Calculated properties

monoclinic Mg₂V₃O₆ (C2/m) by r2SCAN+rVV10 => magnetic moment 0.00 μB/atom
triclinic Lu₄CuFe₃O₁₂ (P-1) by r2SCAN+U => magnetic moment 0.15 μB/atom
hexagonal CoBO₃ (P6₃/m) by r2SCAN+U => magnetic moment 0.00 μB/atom
tetragonal EuF₂ (P4/nmm) by r²SCAN (remark: the magnetic order is undecided) => magnetic moment 2.33 μB/atom